DFT results

LAK on r2SCAN geometries run on amorphous InGaZnO4 quenched at 270 K/ps, O atom (bonded to 2 Ga and 1 Zn; 3.14 Å from the defect) at an O vacancy holding one H (charge +1; as H on metal; the missing O was bonded to 2 In and 2 Zn; nearest metals Zn at 2.0 Å, Zn at 2.0 Å, In at 2.1 Å, Zn at 3.2 Å and Ga at 3.3 Å) (remark: such values missed their lab check; a learned potential made the glass; includes a lasting rearrangement of the glass) finished: quadrupole coupling C_Q of ¹⁷O = 5.06 MHz